{"compound": "MgCl2 (10-14)", "system": "top Mg atom (originally bonded to 5 Cl) carrying 2 dmae (the surface has 2 Cl fewer; dmae = 2-dimethylaminoethoxide), 1.56 nm² cell", "method": "r2SCAN+rVV10", "Bader charge of the Mg atom [e]": 1.74, "total Bader charge of the ligands [e]": -1.77, "outward displacement of the Mg atom [Å]": -0.18, "length of the Mg atom's shortest bond to the surface [Å]": 2.38, "number of the Mg atom's remaining bonds to the surface": 3}
{"compound": "zinc-blende ZnS", "system": "Mg(i) defect", "method": "r²SCAN", "Bader charge of the Mg atom (defect charge +2) [e]": 1.68}
{"compound": "Ga3AlP4", "space_group": "P-43m", "system": "Mg on Ga's site, an ordered alloy", "method": "r²SCAN", "Bader charge of the Mg atom (defect charge -1) [e]": 1.61}
{"compound": "MgF2 (110)", "system": "top Mg atom (originally bonded to 5 F) carrying 2 CF3COO (the surface has 2 F fewer), 1.58 nm² cell", "method": "r2SCAN+rVV10", "remark": "a state may be metastable", "Bader charge of the Mg atom [e]": 1.80, "total Bader charge of the ligands [e]": -1.78, "outward displacement of the Mg atom [Å]": 0.70, "length of the Mg atom's shortest bond to the surface [Å]": 2.06, "number of the Mg atom's remaining bonds to the surface": 5}